(001)-oriented YFe$_4$Sn$_6$ surface in I-42m, No. 121, thickness t = 14.1 Å by HSE → vacuum work function 4.49 eV